Simulation summary

crystal & symmetry & case & theory & remark & result \\
\hline
Dy$_2$O$_3$ (dysprosium oxide) & Ia$\bar{3}$ & Au on the Dy site, Wyckoff position 24d, coordinated by 6 O at an average distance of 2.28 Å & HSE06 & - & distance from the Au atom to its nearest neighbour, O (charge +2) 2.02 Å; displacement of the Au atom from the lattice site (charge +2) 0.07 Å; distance from the Au atom to its nearest neighbour, O (charge 0) 1.99 Å; displacement of the Au atom from the lattice site (charge 0) 0.22 Å; distance from the Au atom to its nearest neighbour, O (charge -2) 2.01 Å; displacement of the Au atom from the lattice site (charge -2) 1.15 Å \\
aqueous Ge–O bond-breaking reaction between H2O and Ge(OH)F$_2$-OSiH$_3$ (a molecular model of the oxide of SiGe) & - & associative pathway in pure water, 3 extra explicit H2O & r2SCAN-D4/SMD//B3LYP-D4 & this method missed its lab check & Gibbs energy of the reactant complex relative to the separated reactants (25 °C) 10.6 kJ/mol; Gibbs energy of the first intermediate relative to the separated reactants (adduct, 25 °C) -19.7 kJ/mol; Gibbs energy of the second transition state relative to the separated reactants (Ge-O forms, 25 °C) -2.4 kJ/mol; Gibbs energy of the second intermediate relative to the separated reactants (adduct, 25 °C) -16.8 kJ/mol; Gibbs energy of the third intermediate relative to the separated reactants (adduct, 25 °C) -2.9 kJ/mol; Gibbs energy of the fourth intermediate relative to the separated reactants (adduct, 25 °C) 0.2 kJ/mol \\
surface step Si$_2$H$_6$* + Br* → SiH$_3$SiH$_2$* + HBr* on the Sc/Si-terminated (010) surface of ScSi, indexed with axes c < a < b & - & - & harmonic transition-state theory on rev-vdW-DF2 & this method missed its lab check on barriers; no saddle, and the path may rise further & log10 of the forward rate constant in s⁻¹ (200 °C, per site at unit coverages) -17.5; log10 of the forward rate constant in s⁻¹ (300 °C, per site at unit coverages) -11.8; log10 of the forward rate constant in s⁻¹ (400 °C, per site at unit coverages) -7.8; log10 of the backward rate constant in s⁻¹ (300 °C, per site at unit coverages) 7.1 \\
W & Im-3m & Sc migration by the vacancy mechanism, on W's site, paired with a vacancy of W & r2SCAN & - & Bader charge of Sc (in the lowest state) 1.44 e; magnetic moment of Sc (in the lowest state) 0 μB; relaxation volume (in the lowest state) -1.9 Å³; shortest Sc-W distance (in the lowest state) 2.76 Å \\
Si(100)-(2×1) with the dangling bond of every dimer atom saturated by one H & - & F atom (bonded to Si of the surface) of adsorbed atomic F, adsorbate coverage of 0.85 per nm² & r2SCAN+rVV10 & a bond of the surface opens & bond length F-Si (to the surface) 1.62 Å; height above the adsorbate-free surface's top heavy atom 0.8 Å \\
ordered Hf$_{0.5}$Zr$_{0.5}$O$_2$ & Pc & substitutional Au on the Hf site (AuHf), N↑ − N↓ equivalent to 1 μB at q = 0 and 0 μB at q = -1 & HSE06 & - & transition level above valence band (0/-1) 1.49 eV; transition level below conduction band (0/-1) 4.13 eV \\
anatase TiO$_2$ & - & substitutional Al on the Ti site (AlTi), N↑ − N↓ equivalent to 1 μB at q = 0 and 0 μB at q = -1 & HISS + one-dimensional multiphonon theory with HSE06 coupling & the same atoms are lower as another defect; the carrier changes its orbital on the way; other routes probably dominate; such values missed their lab check badly, and real capture can be far faster & direct multiphonon capture cross-section at 300 K (electron capture at charge 0) 6.9e-21 cm² \\
vitreous ZnSnO$_3$ & - & reaction Sn-O + HF → Sn-F + H-O of one molecule with one Sn-O bond, single typical site, bond length 1.96 Å, target Sn coordination: 5 O, leaving O coordination: 1 Sn and 2 Zn, angles to the bond at O: 110°, 112° & r2SCAN+rVV10 & a learned potential made the glass; the molecule falls apart with no barrier; the attacked bond doesn't fully break & theoretical gap of the cell at Γ (in the product) 1.31 eV \\
C-type Y$_2$O$_3$ & - & substitutional Cu on the Y site (CuY), charge -1, spin 1/2, on the Y site with 6 O at a mean 2.28 Å, about C1 symmetry, nucleus: O with 1 Cu at 2.07 Å and 3 Y at 2.28 to 2.37 Å, 2.07 Å from the atom with the most spin, mean of 2 alike & r2SCAN on HSE06 geometries & - & quadrupole coupling eQVzz/h of ¹⁷O -3.55 MHz; net spin on the atom (in its Voronoi cell) 0.085 electrons \\
a Ge dangling bond (backed by two Si and one Ge) near the interface of SiO2 on relaxed Si0.25Ge0.75(001) & - & 1.4 Å into the Si0.25Ge0.75 from interface 1, total charge 0, reaction: Ge• + HCl → Ge-Cl + H & HSE06 & one path at one site in one model; the released atom ends up bonded, not free; not checked against measurements & forward barrier 0.89 eV; reverse barrier 1.07 eV; reaction energy (final less initial state) -0.17 eV \\
reaction Ru(dmbd)(CO)3* → Ru(dmbd)(CO)2* + CO* on Al/Ru-terminated RuAl(110) & - & dmbd: 2,3-dimethylbutadiene & harmonic transition-state theory on r2SCAN+rVV10//rev-vdW-DF2 & the same calculation in rev-vdW-DF2 missed its lab check on barriers; the slab's lower magnetic state isn't used & log10 of the forward rate constant in s⁻¹ (200 °C) 12.2; log10 of the forward rate constant in s⁻¹ (300 °C) 12.3; log10 of the forward rate constant in s⁻¹ (400 °C) 12.4; log10 of the backward rate constant in s⁻¹ (300 °C, per site at unit coverages) -0.9; log10 of the reaction probability per collision from the gas (300 °C) 0.0 \\
amorphous In-Ga-Zn oxide (In:Ga:Zn = 1:4:1) & - & Ga atom (neighbours O at 1.83, 1.85, 1.85, 2.01 and 2.17 Å; nearest metal Ga at 2.93 Å), defect-free, quenched sample 7 & HSE06 ΔSCF on r2SCAN geometries & not checked against measurements; a learned potential made the glass & core-level Ga 2p binding-energy shift (relative to its element's mean in the defect-free film) -0.15 eV \\